Computed values

Calculations on the v_O^{×} defect in Na7Nb8O24 [R3] (O-rich chemical potentials) with r2SCAN yield a formation enthalpy of -0.8 eV.